Relaxed structures from a DFT study of Al(iPr-amd)(C2H5) adsorbed on Al/Cu-terminated η2-CuAl(001) (axes b < c < a)

They can include metastable forms and reference structures, such as a clean host or a free molecule. Learned potentials proposed many of the starting structures, and made any amorphous part.

A slab (Al72Cu66), relaxed in rev-vdW-DF2 with the first 96 atoms held:
138
Lattice="12.7364 0 0 -3.9308 11.6078 0 0 0 25" pbc="T T F"
Al 2.988 1.012 6
Al 9.356 1.012 6
Cu 0.957 2.48 6.026
Cu 7.325 2.48 6.026
Al 1.677 4.881 6
Al 8.045 4.881 6
Cu -0.354 6.35 6.026
Cu 6.015 6.35 6.026
Al 0.367 8.75 6
Al 6.735 8.75 6
Cu -1.664 10.219 6.026
Cu 4.704 10.219 6.026
Al 0.236 0.08 6.053
Al 6.604 0.08 6.053
Al -1.074 3.949 6.053
Al 5.294 3.949 6.053
Al -2.385 7.819 6.053
Al 3.984 7.819 6.053
Cu 3.058 3.192 7.314
Cu 9.426 3.192 7.314
Cu 1.748 7.061 7.314
Cu 8.116 7.061 7.314
Cu 0.438 10.931 7.314
Cu 6.806 10.931 7.314
Cu 5.284 1.789 7.399
Cu 11.652 1.789 7.399
Cu 3.973 5.659 7.399
Cu 10.341 5.659 7.399
Cu 2.663 9.528 7.399
Cu 9.031 9.528 7.399
Al 0.909 2.464 8.638
Al 7.277 2.464 8.638
Al -0.401 6.334 8.638
Al 5.967 6.334 8.638
Al -1.711 10.203 8.638
Al 4.657 10.203 8.638
Al 3.487 1.181 8.86
Al 9.855 1.181 8.86
Al 2.177 5.05 8.86
Al 8.545 5.05 8.86
Al 0.866 8.919 8.86
Al 7.235 8.919 8.86
Al 4.754 3.767 9.083
Al 11.123 3.767 9.083
Al 3.444 7.636 9.083
Al 9.812 7.636 9.083
Al 2.134 11.505 9.083
Al 8.502 11.505 9.083
Cu 1.69 0.572 10.321
Cu 8.059 0.572 10.321
Cu 0.38 4.442 10.321
Cu 6.748 4.442 10.321
Cu -0.93 8.311 10.321
Cu 5.438 8.311 10.321
Cu 2.605 3.039 10.406
Cu 8.974 3.039 10.406
Cu 1.295 6.908 10.406
Cu 7.663 6.908 10.406
Cu -0.015 10.777 10.406
Cu 6.353 10.777 10.406
Al 3.986 1.35 11.72
Al 10.354 1.35 11.72
Al 0.37 2.282 11.668
Al 6.738 2.282 11.668
Cu 4.707 3.75 11.694
Cu 11.075 3.75 11.694
Al 2.676 5.219 11.72
Al 9.044 5.219 11.72
Al -0.941 6.151 11.668
Al 5.427 6.151 11.668
Cu 3.397 7.62 11.694
Cu 9.765 7.62 11.694
Al 1.366 9.088 11.72
Al 7.734 9.088 11.72
Al -2.251 10.02 11.668
Al 4.117 10.02 11.668
Cu 2.086 11.489 11.694
Cu 8.455 11.489 11.694
Cu 1.75 0.593 12.982
Cu 8.119 0.593 12.982
Cu 0.44 4.462 12.982
Cu 6.808 4.462 12.982
Cu -0.87 8.331 12.982
Cu 5.498 8.331 12.982
Cu 2.666 3.059 13.067
Cu 9.034 3.059 13.067
Cu 1.355 6.928 13.067
Cu 7.723 6.928 13.067
Cu 0.045 10.798 13.067
Cu 6.413 10.798 13.067
Al 4.659 3.734 14.305
Al 11.028 3.734 14.305
Al 3.349 7.604 14.305
Al 9.717 7.604 14.305
Al 2.039 11.473 14.305
Al 8.407 11.473 14.305
Al -0.457 6.313 14.55
Al -1.767 10.183 14.55
Al 0.853 2.444 14.55
Al 7.221 2.443 14.55
Al 5.911 6.313 14.551
Al 4.6 10.182 14.55
Al 3.424 1.16 14.778
Al 9.793 1.16 14.778
Al 2.115 5.03 14.777
Al 8.482 5.029 14.777
Al 0.804 8.898 14.777
Al 7.173 8.899 14.777
Cu 5.433 1.84 16.083
Cu 11.803 1.841 16.082
Cu 4.124 5.709 16.083
Cu 10.491 5.711 16.08
Cu 2.813 9.579 16.082
Cu 9.184 9.58 16.082
Cu 1.217 0.411 16.173
Cu 7.583 0.411 16.174
Cu -0.092 4.281 16.172
Cu 6.273 4.28 16.174
Cu 4.963 8.149 16.176
Cu -1.404 8.151 16.17
Al 3.985 3.505 17.158
Al 10.353 3.506 17.156
Al 2.673 7.375 17.157
Al 9.045 7.375 17.159
Al 1.365 11.244 17.158
Al 7.733 11.244 17.157
Cu 3.322 1.123 17.298
Cu 9.69 1.125 17.297
Al 1.325 2.604 17.323
Al 7.693 2.605 17.323
Cu 2.012 4.994 17.296
Cu 8.379 4.995 17.295
Al 0.013 6.474 17.323
Al 6.384 6.474 17.323
Cu 0.7 8.864 17.296
Cu 7.071 8.863 17.294
Al -1.296 10.342 17.324
Al 5.073 10.343 17.323
